Calculations on Mg2Sb2O7 [C2/m] with DFT-PBEsol yield a directionally averaged hole effective mass (harmonic mean) of 4.091 m₀, a GH of 36.74 GPa, a VRH Young's modulus of 97.06 GPa, a VRH Poisson's ratio of 0.321 and a polycrystalline P-wave velocity of 5.604 km/s.
With DFT-PBEsol, we obtain for Co5NbTi4 [No. 123] (at 16 gigapascals) (remark: doubtful) a net spin moment of 0.2 μ_B/atom.
With r²SCAN+rVV10, we obtain for PtSnMoS6 [No. 156] a density of states N(E) averaged over approximately EF ± 0.2 eV of 0.172 states/eV per atom.
Calculations on BaSr2CaSn2Ti2O12 [R3m] with DD-RSH-CAM yield a computed E_gap of 5.4 eV.
Experiment gives ZnMoO4 (wolframite, P2/c) a band gap of 3.22 eV. Calculations on zinc molybdate [No. 15] with DFT (r2SCAN) yield a computed E_gap of 3.0 eV.
With HSE12s, we obtain for Al2TiTa2W3 [No. 6] a volume of 16 Å³/atom.
Calculations on ordered In2.5Ga0.5N2Sb [No. 25] with DFT (LDA) yield an enthalpy of formation of -0.2 eV/atom.
Calculations on YZnAl [P63/mmc] (-2.4% biaxial strain in the (0001) plane) with SevenNet-0 (machine-learned potential) yield an E_strain of 8.861 meV per atom and a half-trace of the in-plane stress tensor (compression negative) of -2.778 GPa.
Calculations on ordered NbTe0.25S1.75 [No. 156] (+3.38% shear, axes [11-20] and [0001]) with rev-vdW-DF2 yield a density of states N(E) averaged over approximately EF ± 0.4 eV of 0.537 states/eV per atom, an E_strain of 1.156 meV per atom and a τ of 0.543 GPa.
With PBEsol+SOC, we obtain for Co3ZrHf2 [No. 123] a density of states N(E) averaged over approximately EF ± 0.2 eV of 1.070 states/eV per atom, a maximum local spin moment of 0.558 Bohr magnetons and a largest absolute orbital contribution to an atom's magnetic moment of 0.035 Bohr magnetons.
Calculations on C3H6NSb [C2/c] (at 1 GPa) with HSE06+D3(BJ) yield a computed min. direct gap of 4.331 eV.
Calculations on Sc8Pt4Cu2ZnCd [P2/m] with optPBE-vdW yield a density of states N(E) averaged over approximately EF ± 0.4 eV of 0.683 states/eV per atom.
With DFT (r2SCAN), we obtain for CdK4As2 [No. 166] an enthalpy of formation of -0.6 eV/atom.
Calculations on Pt2PdSi4 [No. 166] with MACE-MPA-0 (machine-learned potential) yield a lowest optical-branch frequency at the BZ center (negative for an imaginary mode) of 56.08 cm^-1.
With PET-OMat-S (machine-learned potential), we obtain for HgCdSTe [R3m] (+2% biaxial strain in the (0001) plane, other dimensions held) (remark: without LO-TO splitting) a top zone-centre optical mode of 232 cm^-1.
With rev-vdW-DF2, we obtain for VSb2S6 [R3] a volume of 23 Å³/atom.
Calculations on CdAsP [C2] with r²SCANh yield a computed E_gap of 1.4 eV.
With PET-OMat-S (machine-learned potential), we obtain for SrCsCO3F [No. 187] (biaxial ε∥ = -1%, (11-20) plane) a volume of 18 Å³/atom.
Experiment gives As2S3 (amorphous) at ambient pressure an optical gap of 2.41 eV (295 K, Tauc plot). With HSE06+D3(BJ), we obtain for anorpiment (As2S3) [P-1] (at 0.5 GPa) a computed E_gap of 2.6 eV.
With PBEsol+DMFT, we obtain for TiMnCo2 [P4/mmm] a maximum long-time d-shell magnetic moment in the paramagnetic phase of 3.271 Bohr magnetons and a maximum instantaneous local moment of a d shell of 3.484 Bohr magnetons.
With hybrid DFT (HSE06), we obtain for Li3NbO4 [C2/m] (remark: doubtful: it includes the strain energy of another functional's geometry) an enthalpy of formation of -2.5 eV/atom.
Calculations on Nb2PdSe6 [No. 12] (biaxial ε∥ = -1%, (100) plane) with r²SCAN+D3(BJ) yield an a-axis lattice constant of 12.53 Å, a cell length b of 3.347 Å, a cell length c of 10.34 Å, a density ρ of 6.503 g/cm3, a mean nearest-neighbour distance of 2.523 Å and a shortest bond length from Se to its first coordination sphere of 2.449 Å.
With DFT-PBEsol, we obtain for CuAgBiF8 [Cm] a density of states N(E) averaged over approximately EF ± 0.4 eV of 0.370 states/eV per atom, a spin polarisation of the electronic states near the Fermi level of -11.01 % and a maximum local spin moment of 0.656 Bohr magnetons.
With optB88-vdW, we obtain for CuMnZr2 [No. 123] (P4/mmm site ordering, fraction of unlike pairs = 33%) a density of states N(E) averaged over approximately EF ± 0.4 eV of 0.914 states/eV per atom.
Calculations on As2S2Te [No. 139] with DFT (LDA) (remark: doubtful: it includes the strain energy of another functional's geometry) yield an enthalpy of formation of 0.1 eV/atom.
Calculations on Zn4CuRh3 [No. 63] with DFT (LDA) yield a density of states N(E) averaged over approximately EF ± 0.4 eV of 0.340 states/eV per atom.
With DFT-PBEsol, we obtain for HgSrKSb [No. 215] a computed min. direct gap of 1.034 eV.
With hybrid DFT (HSE06), we obtain for FeIrScB2 [No. 119] (remark: without LO-TO splitting) a top zone-centre optical mode of 645 cm^-1.
With AM05, we obtain for Ga3Ag2Ca [No. 191] (remark: doubtful: it includes the strain energy of another functional's geometry) an enthalpy of formation of -0.3 eV/atom.
With MEAM (force field), we obtain for Fe2Mn [No. 63] (remark: without LO-TO splitting) a top zone-centre optical mode of 250 cm^-1.
With DFT-PBEsol, we obtain for AgLiWO4 [C2] (I-4 order) an a-axis lattice constant of 7.129 Å, a cell length b of 8.573 Å, a cell length c of 5.041 Å, a density ρ of 5.528 g/cm3 and a mean nearest-neighbour distance of 1.890 Å.
With hybrid DFT (HSE06), we obtain for GaAl2Ir3Sr3Ba3 [No. 8] (uniaxial [010] strain of +1.6%) a density of states N(E) averaged over approximately EF ± 0.4 eV of 0.660 states/eV per atom, an E_strain of 1.244 meV per atom and a stress along the uniaxial loading direction (positive for tension) of 0.655 GPa.